Q: What does WC give for Mg$_{2}$Si$_{2}$Y in P4/mmm?
A: The wavenumber of the lowest-lying optical phonon at the Brillouin zone centre (negative if imaginary) is 146.0 1/cm.

Q: What does DFT (PBEsol) give for BeCdSe$_{4}$Zn$_{2}$ in P$\bar{4}$2m?
A: The wavenumber of the lowest-lying optical phonon at the Brillouin zone centre (negative if imaginary) is 55.31 1/cm, the mean electronic dielectric constant ε$_{∞}$ is 7.153 and the polarization-averaged long-wavelength refractive index is 2.675.

Q: What does PET-OMAD-S (machine-learned potential) give for Cl$_{2}$Cs$_{2}$GeI$_{2}$ in I4/mmm?
A: The wavenumber of the lowest-lying optical phonon at the Brillouin zone centre (negative if imaginary) is -119.0 1/cm.

Task: estimate the DFT (PBEsol) result for Ti6Cd2Cu in Fmmm.
Answer: wavenumber of the lowest-lying optical phonon at the Brillouin zone centre (negative if imaginary) 88.74 1/cm

Task: estimate the r2SCAN meta-GGA result for LiO$_{6}$Pb$_{2}$Sc in R3 (+1.6% strain along [11$\bar{2}$0], no Poisson relaxation).
Answer: wavenumber of the lowest-lying optical phonon at the Brillouin zone centre (negative if imaginary) 119.8 1/cm, mean electronic dielectric constant ε$_{∞}$ 5.643 and polarization-averaged long-wavelength refractive index 2.376

Q: What does HSE06 hybrid DFT give for Ni2B in I4/mcm (-2% biaxial strain in the (001) plane)?
A: The wavenumber of the lowest-lying optical phonon at the Brillouin zone centre (negative if imaginary) is 121.1 1/cm.

Task: estimate the r2SCAN+D3(BJ) result for ordered In$_{0.75}$Ga$_{0.25}$Te$_{0.25}$S$_{0.75}$ in Pm (+1.5% (001) biaxial strain).
Answer: wavenumber of the lowest-lying optical phonon at the Brillouin zone centre (negative if imaginary) 41.93 1/cm, mean electronic dielectric constant ε$_{∞}$ 9.641 and polarization-averaged long-wavelength refractive index 3.105

Task: estimate the HSE06+D3(BJ) result for LiS$_{8}$ in P$\bar{1}$ (at p = 6 GPa).
Answer: wavenumber of the lowest-lying optical phonon at the Brillouin zone centre (negative if imaginary) 39.18 1/cm

Task: estimate the PET-OMat-S (machine-learned potential) result for GeSi$_{5}$Ta$_{2}$Ti in C2.
Answer: wavenumber of the lowest-lying optical phonon at the Brillouin zone centre (negative if imaginary) 103.0 1/cm

Q: What does r2SCAN meta-GGA give for ordered In$_{0.5}$Al$_{0.5}$P$_{0.75}$As$_{0.25}$ in R3m (uniaxial strain ∥ [0001]: +2%)?
A: The wavenumber of the lowest-lying optical phonon at the Brillouin zone centre (negative if imaginary) is 45.15 1/cm.

Task: estimate the DFT (PBEsol) result for Cu$_{2}$GeS$_{3}$TeZn in Cm (shear strain of +3% between the [001] and [010] directions).
Answer: wavenumber of the lowest-lying optical phonon at the Brillouin zone centre (negative if imaginary) 67.08 1/cm

Q: What does r2SCAN meta-GGA give for Fe$_{5}$Ga in C2/m (uniaxial strain ∥ [010]: +0.8%)?
A: The wavenumber of the lowest-lying optical phonon at the Brillouin zone centre (negative if imaginary) is 126.5 1/cm.

Task: estimate the DFT (PBEsol) result for Cl$_{4}$Cs$_{2}$F$_{2}$Se in I4/mmm.
Answer: wavenumber of the lowest-lying optical phonon at the Brillouin zone centre (negative if imaginary) -28.74 1/cm, mean electronic dielectric constant ε$_{∞}$ 3.065, polarization-averaged long-wavelength refractive index 1.751 and linear birefringence (e-ray index minus o-ray index) -0.207

Q: What does DFT (PBEsol) give for HfO$_{2}$ in Pca2$_{1}$?
A: The wavenumber of the lowest-lying optical phonon at the Brillouin zone centre (negative if imaginary) is 123.2 1/cm, the direction-averaged lattice contribution to the thermal conductivity at 300 K is 11.84 W/(m·K) and the average lattice thermal conductivity of the isotopically pure crystal at 300 K is 11.87 W/(m·K).
In the lab, HfO2 (monoclinic, P21/c) shows a thermal conductivity of 1.14 W/(m K).

Q: What does r2SCAN meta-GGA give for Cu$_{4}$Ti$_{3}$ in I4/mmm (uniaxial strain ∥ [001]: -0.5%)?
A: The wavenumber of the lowest-lying optical phonon at the Brillouin zone centre (negative if imaginary) is 116.9 1/cm.

Q: What does DFT (PBEsol) give for Ge$_{2}$In$_{2}$O$_{7}$ in C2/m (constrained to the Y$_{2}$Ge$_{2}$O$_{7}$ lattice)?
A: The wavenumber of the lowest-lying optical phonon at the Brillouin zone centre (negative if imaginary) is 48.99 1/cm, the mean electronic dielectric constant ε$_{∞}$ is 4.299 and the polarization-averaged long-wavelength refractive index is 2.073.

Q: What does HSEsol give for Ag$_{2}$RuSc$_{3}$ in P4/mmm (uniaxial strain ∥ [001]: +2%)?
A: The wavenumber of the lowest-lying optical phonon at the Brillouin zone centre (negative if imaginary) is 78.10 1/cm.

Q: What does DFT (PBEsol) give for Ag$_{2}$Au$_{3}$ in C2/m?
A: The wavenumber of the lowest-lying optical phonon at the Brillouin zone centre (negative if imaginary) is 64.96 1/cm.

Task: estimate the MACE-MPA-0 (machine-learned potential) result for ZnTeO4 in P2/c.
Answer: wavenumber of the lowest-lying optical phonon at the Brillouin zone centre (negative if imaginary) 86.93 1/cm

Task: estimate the DFT (PBEsol) result for LaMo2Ga2C in P4/mmm (on the lattice of LaMo2Si2C).
Answer: wavenumber of the lowest-lying optical phonon at the Brillouin zone centre (negative if imaginary) 136.6 1/cm

Q: What does r2SCAN meta-GGA give for antiferrodistortive O$_{3}$SrTi (shear strain of +1.2% between the [110] and [001] directions)?
A: The wavenumber of the lowest-lying optical phonon at the Brillouin zone centre (negative if imaginary) is -91.58 1/cm.

Q: What does PET-MAD-S 1.6+D3(BJ) (machine-learned potential) give for CsPbSe$_{3}$ in P$\bar{1}$?
A: The wavenumber of the lowest-lying optical phonon at the Brillouin zone centre (negative if imaginary) is 27.77 1/cm.

Task: estimate the MACE-MPA-0 (machine-learned potential) result for Ba2AlAsO6 in Fm-3m.
Answer: wavenumber of the lowest-lying optical phonon at the Brillouin zone centre (negative if imaginary) 144.6 1/cm

Task: estimate the DFT (PBEsol) result for Al$_{3}$Cu$_{2}$Sr in P6/mmm.
Answer: wavenumber of the lowest-lying optical phonon at the Brillouin zone centre (negative if imaginary) 110.7 1/cm, basal-plane resistivity due to electron-phonon scattering at 300 K 12.07 μΩ cm, phonon-limited resistivity along the c axis at 300 K 8.097 μΩ cm, dimensionless electron–phonon coupling λ$_{el}$-ph 0.262 and mean free path l$_{e}$ of conduction electrons at 300 K 15.19 nm